{"formula": "Ba2RuAlO6", "sg": "#225", "xc": "MACE-MPA-0 (machine-learned potential)", "remark": "not the ground state; without LO-TO splitting", "highest zone-center phonon frequency [cm⁻¹]": 649}
{"formula": "Li3UO4", "sg": "#139", "xc": "DFT (PBEsol)", "net magnetic moment [μB per atom]": 0.12}
{"formula": "monoclinic CaGe2O5", "case": "-2% isotropic strain within the (001) plane", "xc": "DFT (PBEsol)", "energy relative to the unstrained cell [meV/atom]": 7.456, "mean in-plane stress, positive in tension [GPa]": -5.382}
{"formula": "SiTe2", "sg": "#122", "xc": "DFT (r2SCAN)", "formation energy [eV per atom]": -0.09}
{"formula": "CsRb2Au3Bi2", "sg": "R-3m", "xc": "WC", "calculated smallest direct gap [eV]": 1.060}
{"formula": "BClBrI", "sg": "P21/m", "case": "at 2 GPa", "xc": "PET-OMat-S+D3(BJ) (machine-learned potential)", "remark": "without LO-TO splitting", "highest zone-center phonon frequency [cm⁻¹]": 877}
{"formula": "LiCo2GaO4", "sg": "#121", "xc": "DFT (PBEsol)", "remark": "not the ground state", "lowest optical phonon at the zone centre (negative if imaginary) [cm⁻¹]": 133.9}
{"formula": "TaIrGe", "sg": "#216", "xc": "DFT (PBEsol)", "static dielectric constant": 25.8}